Simulation summary

We ran PBEsol on the Σ3 (111)[1-10] symmetric tilt grain boundary in bcc Mo (pulled along its normal at 0 K with the lateral lattice held, 30-site bicrystal 4.5 Å across at its narrowest with boundaries 14 Å apart, 520 eV cutoff) (remark: not checked against measurements; usually a few % past an instability) and found that its ideal tensile strength (ITS, max. normal stress) is 39.6 GPa.

When Ge-Ge bond cleavage by F⁻ in the germanium cluster model GeH(GeH3)(OH)-GeH3 in water (3 further explicit waters, etchant at 1 mol/L, direct path with no adduct) is calculated with PBE0-D3(BJ)/SMD//B3LYP-D4 (remark: this method missed its lab check), the Gibbs free energy of association of the separated reactants into the reactant complex at 25 °C is 26.0 kJ mol⁻¹, the ΔG(TS1) vs. separated reactants (Ge-F forms, Ge-Ge breaks, 25 °C) is 119.4 kJ mol⁻¹, the ΔG(INT) relative to isolated reactants (bond cleaved, new group on central atom, T = 25 °C) is 110.9 kJ mol⁻¹, the Gibbs energy ΔG of transition state 2 (transfer of hydrogen) relative to the infinitely separated reactants at 25 °C is 124.6 kJ mol⁻¹ and the Gibbs energy ΔG of the post-reactive complex relative to the reactants at infinite separation (25 °C) is 62.4 kJ mol⁻¹.

When the reaction NH2* + H2S → SH* + NH3 (surface group's replacement) on β-Si3N4(10-10) bearing 4.5 NH2 groups and 4.5 NH groups per nm² (1.32 nm² cell) is calculated with ωB97M-V//r2SCAN+rVV10 (remark: not checked against measurements), the adsorption energy before reaction (negative if bound) is -0.38 eV, the E_rxn (separated products vs. separated reactants) is 0.26 eV, the overall reaction energy at the best site found, separated reactants to separated products is 0.19 eV, the pre-desorption reaction energy, from separated reactants to adsorbed products is -0.11 eV and the desorption energy of the gas-phase product is 0.37 eV.

We ran r2SCAN+rVV10 on tetragonal (P42/nmc) HfO2 with Lu on 12.5% of the cation sites and Nb on 12.5% of the cation sites (stress-free, one quasi-random Hf24Lu4Nb4O64 cell) and found that its effective coordination number around O is 3.1 and its average bond distance of O to its bonded neighbors is 2.120 Å.

We ran r2SCAN on an H atom (of a hydroxyl; nearest O at 0.975 and 2.17 Å; its O has Zn at 2.11 Å (which has 4 O), In at 2.28 Å (6 O), In at 2.37 Å (6 O)) at interstitial H (charge +1; as a hydroxyl; nearest metals Zn at 2.5 Å, Zn at 2.5 Å, In at 2.8 Å, In at 2.8 Å and Ga at 2.9 Å) in amorphous InGaZnO4 with a low mass density of 5.24 g cm⁻³ (remark: such values missed their lab check, which had only other elements; a learned potential made the glass; includes a lasting rearrangement of the glass) and found that its C_Q (e²qQ/h) of ²H is 0.272 MHz and its ηQ is 0.02.

We ran r2SCAN + T-matrix and Boltzmann transport on Mn_i in C (space group Fd-3m) (charge +1, no free-carrier scattering, 1e20 defects/cm³, 300 K, relaxation-time approximation) (remark: this method missed its lab check on dopants that give free carriers; rough, as a distortion around the defect is nearly unstable) and found that its ν at 50% cumulative κL is 3.7 THz and its mean free path below which phonons carry 50% of the heat is 730 nm.

We ran rev-vdW-DF2//r2SCAN+rVV10 on the etch step *PtCl2 + *Cl → PtCl3(g) (the Pt is an adatom, and takes Cl from the terrace) on Pt(111) with 3.7 Cl/nm² on the terrace (1.07 nm² cell) (remark: not checked against measurements; its electronic state is in doubt; the open-shell product is less sure) and found that its ΔE to the separated products is 3.58 eV, its desorption energy of the volatile product is 3.72 eV and its E_des of the product from its lowest-energy adsorbed state found is 3.79 eV.

When the gas-phase reaction GaMe2(CH2tBu) → GaMe2 + CH2tBu is calculated with a collision-limit estimate on CCSD(T)//PBE0-D3(BJ) (remark: not checked against measurements), the log10 of an upper bound on the high-pressure rate constant in s⁻¹ at 200 °C is -14.6, the log10 of an upper bound on the high-pressure rate constant in s⁻¹ at 300 °C is -8.6 and the log10 of an upper bound on the high-pressure rate constant in s⁻¹ at 400 °C is -4.4.

When the HCHO/C54-TiSi2(001) adsorption system with a bare substrate (coverage 0.64 per nm², intact) is calculated with r2SCAN+rVV10 (remark: not checked against measurements; the thin slab distorts; the surface is metastable, as it has a lower form), the ΔE_ads (negative means binding) is -2.58 eV.

When an O atom (bonded to 3 Ga; 2.86 Å from the defect) at interstitial H (charge -1; as H on metal; nearest metals Ga at 1.6 Å, Ga at 2.4 Å, Ga at 2.6 Å, Ga at 2.9 Å and Ga at 2.9 Å) in amorphous Ga2O3 is calculated with r2SCAN (remark: not checked against measurements; a learned potential made the glass; the structure isn't a minimum in HSE06; usually not the lowest form at this charge; without the cell's charged background, about 0.2 eV higher per unit of positive charge; with the core hole its sign may differ), the initial-state chemical shift of the O 1s binding energy from its mean in the defect-free film is -0.58 eV and the change in the atom's initial-state O 1s binding energy on introducing the defect is 0.00 eV.

We ran r2SCAN on HSE06 geometries on Ti_Hf in m-HfO2 (charge -2, spin 1, about C1 symmetry, nucleus: Ti with 7 O at 2.14 to 2.34 Å, part of the defect and with the most spin) (remark: transition-metal guests' couplings missed their lab check; the orbital term is left out, and may be large; in a test radical the isotropic part was over 25% off the all-electron value) and found that its dipolar hyperfine constant T for ⁴⁷Ti (A∥ = a_iso + 2T) is -2.75 MHz.

When w-GaN with Mg at 6.25% of the metal sites and charge-balancing vacancies at 2.08% of the N sites (stress-free, one quasi-random Ga45Mg3N47 cell, single domain) is calculated with PBEsol (remark: not checked against measurements), the elastic constant C11 is 309 GPa, the elastic constant C12 is 119 GPa, the elastic constant C13 is 89 GPa, the elastic constant C33 is 345 GPa and the elastic constant C44 is 82 GPa.

When H2O on Si(111) terminated by one F atom per surface Si atom (coverage 0.87 per nm², intact) is calculated with r2SCAN+rVV10 (remark: an idealized termination), the net atoms-in-molecules (Bader) charge on the adsorbate is 0.02 e and the vacuum-level change caused by the adsorbate is -0.62 eV.

We ran r2SCAN on H_i in Ti2AlC (space group P63/mmc) (another low site, H next to 3 Ti and 3 Al and 1 C, 2.07 Å from the nearest ideal Ti site) and found that its Bader charge on H is -0.75 e and its Bader atomic volume of hydrogen is 6.3 Å^3.

When gaseous PHCl2 (name: dichlorophosphine) is calculated with ωB97X-D3(BJ), the zero-point vibrational energy (ZPVE) is 0.342 eV.

When a Si atom (in C6H15O3Si; bonded to 3 O, and to O of the surface) of the adsorbed product of the step O-H* + Si(OEt)4 → O-Si(OEt)3* + EtOH on amorphous SiO2 with 4.1 OH groups/nm² (coverage 0.69 per nm²) is calculated with PBEsol ΔSCF on r2SCAN+rVV10 geometries (remark: not checked against measurements; one small patch, and a learned potential made the glass; the surface is metastable, as it has a lower form; the product may have lower forms), the core-level Si 2p3/2 binding-energy shift (relative to Si bonded to 4 O in gaseous Si(OEt)4) is 0.50 eV.